* cubic Sc₆Sn₂O in Fm3̄m, cubic: r2SCAN+rVV10 surface energy weighted by Wulff facet area fractions 1.21 J/m2, surface area fraction of the dominant form on the equilibrium crystal shape 64 %, flatness of the minimum-surface-energy crystal shape 1, elongation of the Wulff shape 1, degree of sphericity of the equilibrium crystal habit 0.94, formation energy of a 5 nm nanoparticle -0.963 eV/atom
* hexagonal AlHf₄N₃ in P6₃/mmc, hexagonal: DFT (PBEsol) surface energy weighted by Wulff facet area fractions 2.13 J/m2, surface area fraction of the dominant form on the equilibrium crystal shape 35 %, flatness of the minimum-surface-energy crystal shape 1, elongation of the Wulff shape 1.18, degree of sphericity of the equilibrium crystal habit 0.94, formation energy of a 5 nm nanoparticle -1.305 eV/atom
* tetragonal Ba₂SrTi₂O₇ in I4/mmm, tetragonal: r2SCAN meta-GGA surface energy weighted by Wulff facet area fractions 0.66 J/m2, surface area fraction of the dominant form on the equilibrium crystal shape 52 %, flatness of the minimum-surface-energy crystal shape 2.122, elongation of the Wulff shape 1, degree of sphericity of the equilibrium crystal habit 0.81, formation energy of a 5 nm nanoparticle -3.262 eV/atom
* monoclinic NbTeSe in P2₁/m, monoclinic: r2SCAN+rVV10 surface energy weighted by Wulff facet area fractions 0.439 J/m2, surface area fraction of the dominant form on the equilibrium crystal shape 35 %, flatness of the minimum-surface-energy crystal shape 1.99, elongation of the Wulff shape 1.1, degree of sphericity of the equilibrium crystal habit 0.86, formation energy of a 5 nm nanoparticle -0.649 eV/atom
* tetragonal Fe₇Ni₃ in P4/mmm, tetragonal: r2SCAN meta-GGA surface energy weighted by Wulff facet area fractions 2.48 J/m2, surface area fraction of the dominant form on the equilibrium crystal shape 38.4 %, flatness of the minimum-surface-energy crystal shape 1, elongation of the Wulff shape 1.03, degree of sphericity of the equilibrium crystal habit 0.95, formation energy of a 5 nm nanoparticle 0.183 eV/atom
* tetragonal Cr₈Ru in I4/mmm, tetragonal: DFT (PBEsol) surface energy weighted by Wulff facet area fractions 3.47 J/m2, flatness of the minimum-surface-energy crystal shape 1, elongation of the Wulff shape 1.05, degree of sphericity of the equilibrium crystal habit 0.95, formation energy of a 5 nm nanoparticle 0.367 eV/atom
* alpha-Fe₂O₃: r2SCAN meta-GGA surface energy weighted by Wulff facet area fractions 1.302 J/m2, surface area fraction of the dominant form on the equilibrium crystal shape 39 %, flatness of the minimum-surface-energy crystal shape 1, elongation of the Wulff shape 1.01, degree of sphericity of the equilibrium crystal habit 0.96, formation energy of a 5 nm nanoparticle -1.586 eV/atom [expt.: mean surface energy = 1.357 J/m² (haematite, surface free energy in vacuo)]
* orthorhombic MgBe₂Te₃ in Cmc2₁, orthorhombic: r2SCAN+rVV10 surface energy weighted by Wulff facet area fractions 0.524 J/m2, surface area fraction of the dominant form on the equilibrium crystal shape 25 %, flatness of the minimum-surface-energy crystal shape 1.04, formation energy of a 5 nm nanoparticle -0.506 eV/atom
* rhombohedral Zr₂C in R3̄m, rhombohedral: r2SCAN meta-GGA surface energy weighted by Wulff facet area fractions 1.87 J/m2, flatness of the minimum-surface-energy crystal shape 1.32, elongation of the Wulff shape 1, formation energy of a 5 nm nanoparticle -0.443 eV/atom
* trigonal Nb₄N₃ in P3̄1m, trigonal: r2SCAN meta-GGA surface energy weighted by Wulff facet area fractions 2.41 J/m2, flatness of the minimum-surface-energy crystal shape 1, elongation of the Wulff shape 1.08, degree of sphericity of the equilibrium crystal habit 0.97, formation energy of a 5 nm nanoparticle -0.834 eV/atom
* tetragonal ZrO₂: r2SCAN meta-GGA surface energy weighted by Wulff facet area fractions 1.26 J/m2, surface area fraction of the dominant form on the equilibrium crystal shape 49 %, flatness of the minimum-surface-energy crystal shape 1.23, elongation of the Wulff shape 1, degree of sphericity of the equilibrium crystal habit 0.903, formation energy of a 5 nm nanoparticle -3.597 eV/atom [expt.: ZrO2 (tetragonal, P42/nmc): mean surface energy = 0.9 J/m² (nanostructure, surface enthalpy, nanocrystalline samples, area from XRD crystallite size, oxide melt solution calorimetry)]
* Y2ZrN3 in P-3m1, face: (0 0 1): DFT (PBEsol) surface energy weighted by Wulff facet area fractions 1.28 J/m2, surface area fraction of the dominant form on the equilibrium crystal shape 100 %, flatness of the minimum-surface-energy crystal shape 1, elongation of the Wulff shape 1.01, degree of sphericity of the equilibrium crystal habit 0.81, formation energy of a 5 nm nanoparticle -1.744 eV/atom